DFT results

Crystal; Case; Functional; Remark; Result
67° (-4 7 -1)/(1 -6 13) asymmetric grain boundary in C11b WSi2; -; LAK + Landauer transport; "the same calculation in r2SCAN missed its lab check on pure metals' clean boundaries; sensitive to the cell, as the crystal has few channels"; "resistance-area product 54.1 fΩ m²; mean probability of electron backscattering into the (-4 7 -1) grain for incidence from that grain 87.5 %; mean probability of electron backscattering into the (1 -6 13) grain for incidence from that grain 89.0 %; ballistic Landauer conductance per unit area 0.01630 ×10¹⁵ S/m²"
asymmetric [111] tilt grain boundary in fcc Rh with misorientation angle 33.3° and boundary planes (-1 7 -6)/(-2 3 -1); -; r2SCAN + Landauer transport; this method missed its lab check; "resistance-area product 0.484 fΩ m²; mean electron reflection probability 52.9 %; ballistic Landauer conductance per unit area 1.092 ×10¹⁵ S/m²"
Σ9 (110)/(-7-78)[1-10] asymmetric tilt grain boundary in bcc Mo; -; LAK + Landauer transport; the same calculation in r2SCAN missed its lab check; "resistance-area product 1.10 fΩ m²; mean probability of electron backscattering into the (110) grain for incidence from that grain 54.6 %; mean probability of electron backscattering into the (-7-78) grain for incidence from that grain 56.4 %; ballistic Landauer conductance per unit area 0.5062 ×10¹⁵ S/m²"
the bcc W(110) / 4 atomic planes of hcp Ti(0001) / hcp Ru(0001) junction; listed from the bottom up, matched at 10:9:12 surface cells, strained by up to 3.8%, each crystal's close-packed rows turned from the last one's by 0° then 29°; LAK + Landauer transport; "the same calculation in r2SCAN missed its lab check on sharp joins of pure metals; an idealized interface"; "resistance-area product 3.80 fΩ m²; R̄ (incident from bottom W) 69.5 %; average reflection probability R for electrons incident from the upper Ru side 88.1 %; ballistic Landauer conductance per unit area 0.2074 ×10¹⁵ S/m²"
(30-32) twin boundary in WC-type WC; -; LAK + Landauer transport; the same calculation in r2SCAN missed its lab check on pure metals' clean boundaries; "resistance-area product 10.9 fΩ m²; mean electron reflection probability 69.5 %; ballistic Landauer conductance per unit area 0.06366 ×10¹⁵ S/m²"
the Σ27 (552)[1-10] symmetric tilt grain boundary in fcc Cu; -; LAK + Landauer transport; the same calculation in r2SCAN missed its lab check; "resistance-area product 0.248 fΩ m²; mean electron reflection probability 22.2 %; ballistic Landauer conductance per unit area 0.8935 ×10¹⁵ S/m²"
Σ49 (853)[-111] symmetric tilt grain boundary in bcc W; -; PBEsol + Landauer transport; the same calculation in r2SCAN missed its lab check; "resistance-area product 1.17 fΩ m²; mean electron reflection probability 51.7 %; ballistic Landauer conductance per unit area 0.4430 ×10¹⁵ S/m²"
asymmetric 40.5° grain boundary (5 -14 3)/(-5 -13 6) (Σ23) in fluorite CoSi2; -; PBEsol + Landauer transport; "the same calculation in r2SCAN missed its lab check on pure metals' clean boundaries; a lower structure may exist; may depend on the cell's size; may not be converged"; "resistance-area product 2.29 fΩ m²; mean probability of electron backscattering into the (5 -14 3) grain for incidence from that grain 64.7 %; mean probability of electron backscattering into the (-5 -13 6) grain for incidence from that grain 65.1 %; ballistic Landauer conductance per unit area 0.2838 ×10¹⁵ S/m²"
Σ49 (9-14)[11-2] symmetric tilt grain boundary in bcc Ta; -; PBEsol with spin–orbit coupling + Landauer transport; "the same calculation in r2SCAN missed its lab check; may include another fault beside the boundary; may depend on the cell's size"; "resistance-area product 1.44 fΩ m²; mean electron reflection probability 72.0 %; ballistic Landauer conductance per unit area 0.4990 ×10¹⁵ S/m²"
Σ7 (321) twin boundary in B20 CoSi; -; LDA + Landauer transport; "the same calculation in r2SCAN missed its lab check on pure metals' clean boundaries; sensitive to the cell, as the crystal has few channels; its magnetic state is unsure"; "resistance-area product 29.0 fΩ m²; mean electron reflection probability 69.6 %; ballistic Landauer conductance per unit area 0.02401 ×10¹⁵ S/m²"
RuAl(110)/O/RuAl(110) sandwich (CsCl-type RuAl, 28.6 O atoms per nm²); bottom-up layer sequence, 0° between close-packed rows; r2SCAN + Landauer transport; "this method missed its lab check on sharp joins of pure metals; an idealized interface; tunneling, so only an order of magnitude; a lower structure may exist"; "resistance-area product 296 fΩ m²; mean electron reflection probability 99.8 %; ballistic Landauer conductance per unit area 0.003372 ×10¹⁵ S/m²"
W2N (fcc metal with ordered N in half of its octahedral holes)(001) / bcc W(110) junction; stack order bottom → top, 3:8 coincidence-lattice match, strained by at most 2.3%, twist angle 8° between consecutive crystals' close-packed rows; PBEsol with spin–orbit coupling + Landauer transport; "the same calculation in r2SCAN missed its lab check on sharp joins of pure metals; an idealized interface; may not be converged; a lower structure may exist"; "resistance-area product 3.42 fΩ m²; mean probability of reflection for electrons arriving from the underlying W2N 70.3 %; average reflection probability R for electrons incident from the upper W side 73.0 %; ballistic Landauer conductance per unit area 0.2092 ×10¹⁵ S/m²"
CsCl-type NiAl(110) / about 10 Å of melt-quenched W2C / CsCl-type NiAl(110) junction; best of 3 small samples by total energy, bottom/middle/top order, close-packed rows ∥ close-packed rows; PBEsol + Landauer transport; "the same calculation in r2SCAN missed its lab check on sharp joins of pure metals; a learned potential made the glass; the film is partly ordered"; "resistance-area product 2.76 fΩ m²; mean electron reflection probability 74.3 %; ballistic Landauer conductance per unit area 0.2691 ×10¹⁵ S/m²"
fcc Rh(111) / Mo-terminated A15 Mo3Si(001) junction; stack order bottom → top, 15:4 coincidence-lattice match, strained by at most 1.4%, twist angle 14° between consecutive crystals' close-packed rows; PBEsol + Landauer transport; "the same calculation in r2SCAN missed its lab check on sharp joins of pure metals; an idealized interface; may not be converged"; "resistance-area product 1.32 fΩ m²; R̄ (incident from bottom Rh) 79.1 %; R̄ for electrons incident from the upper Mo3Si 42.2 %; ballistic Landauer conductance per unit area 0.4582 ×10¹⁵ S/m²"
fcc-Au STGB Σ11(332) (tilt axis [1-10]); -; r2SCAN + Landauer transport; this method missed its lab check; "resistance-area product 0.242 fΩ m²; mean electron reflection probability 17.2 %; ballistic Landauer conductance per unit area 0.7105 ×10¹⁵ S/m²"
hcp Ru(0001) / about 10 Å of melt-quenched W5Si3 / hcp Ru(0001) junction; best of 3 small samples by total energy, bottom/middle/top order, close-packed rows ∥ close-packed rows; r2SCAN + Landauer transport; "this method missed its lab check on sharp joins of pure metals; a learned potential made the glass"; "resistance-area product 2.54 fΩ m²; mean electron reflection probability 81.1 %; ballistic Landauer conductance per unit area 0.3197 ×10¹⁵ S/m²"
asymmetric 44.4° grain boundary (1 -11 5)/(-1 -1 1) (Σ21) in fcc Al; -; r2SCAN + Landauer transport; this method missed its lab check; "resistance-area product 0.344 fΩ m²; mean probability of electron backscattering into the (1 -11 5) grain for incidence from that grain 33.0 %; mean probability of electron backscattering into the (-1 -1 1) grain for incidence from that grain 32.2 %; ballistic Landauer conductance per unit area 0.9468 ×10¹⁵ S/m²"
bcc Mo(110) / fluorite PtAl2(110) junction; stack order bottom → top, 14:4 coincidence-lattice match, strained by at most 2.5%, twist angle 14° between consecutive crystals' close-packed rows; r2SCAN + Landauer transport; "this method missed its lab check on sharp joins of pure metals; an idealized interface"; "resistance-area product 1.62 fΩ m²; R̄ (incident from bottom Mo) 67.0 %; R̄ for electrons incident from the upper PtAl2 57.5 %; ballistic Landauer conductance per unit area 0.3835 ×10¹⁵ S/m²"
the Sc-rich antiphase boundary on (1 0 0) with displacement vector 1/2[1 -1 1] in CsCl-type ScAl; -; PBEsol + Landauer transport; "the same calculation in r2SCAN missed its lab check on pure metals' clean boundaries; without spin, though a magnetic state lies lower"; "resistance-area product 3.40 fΩ m²; mean electron reflection probability 56.1 %; ballistic Landauer conductance per unit area 0.1650 ×10¹⁵ S/m²"
the fcc Rh(111) / fcc Ir(111) junction; the lowest in energy of 3 small samples, listed from the bottom up, strained by up to 0.6%, close-packed rows parallel, with about 25% of the atoms exchanged at random between the two interfacial planes; LAK + Landauer transport; "the same calculation in r2SCAN missed its lab check on sharp joins of pure metals; the mixing is imposed, and needn't be stable"; "resistance-area product 0.0865 fΩ m²; R̄ (incident from bottom Rh) 22.0 %; average reflection probability R for electrons incident from the upper Ir side 7.94 %; ballistic Landauer conductance per unit area 1.731 ×10¹⁵ S/m²"
two-terminal structure with fcc Cu(111) leads joined by a bcc Mo(110) film of 4 atomic layers; bottom-to-top order, 10:8:10 commensurate interface supercell (surface cells per layer), max. strain 1.1%, layer-to-layer twist of close-packed rows 6°, then 6°, top and bottom electrodes aligned; PBEsol + Landauer transport; "the same calculation in r2SCAN missed its lab check on sharp joins of pure metals; an idealized interface"; "resistance-area product 1.34 fΩ m²; mean electron reflection probability 59.8 %; ballistic Landauer conductance per unit area 0.4459 ×10¹⁵ S/m²"
Rh/ZrN/Rh via interface, fcc Rh(111) on both sides, with 4 atomic planes of rock-salt ZrN(001); bottom-to-top order, 5:3:5 commensurate interface supercell (surface cells per layer), max. strain 1.6%, layer-to-layer twist of close-packed rows 14°, then 14°, top and bottom electrodes aligned; LAK + Landauer transport; "the same calculation in r2SCAN missed its lab check on sharp joins of pure metals; an idealized interface"; "resistance-area product 21.8 fΩ m²; mean electron reflection probability 98.0 %; ballistic Landauer conductance per unit area 0.04487 ×10¹⁵ S/m²"
Mo(110)–Ir(111) contact (bcc Mo, fcc Ir); mean of 3 small samples, listed from the bottom up, matched at 14:15 surface cells, strained by up to 1.1%, each crystal's close-packed rows turned from the last one's by 11°, with about 50% of the atoms exchanged at random between the two interfacial planes; r2SCAN + Landauer transport; "this method missed its lab check on sharp joins of pure metals; the mixing is imposed, and needn't be stable"; resistance-area product 1.08 fΩ m²
Σ9 (221)[1-10] symmetric tilt grain boundary in rock-salt ZrN; -; r2SCAN + Landauer transport; "this method missed its lab check on pure metals' clean boundaries; may not be converged"; "resistance-area product 1.75 fΩ m²; mean electron reflection probability 66.9 %; ballistic Landauer conductance per unit area 0.3816 ×10¹⁵ S/m²"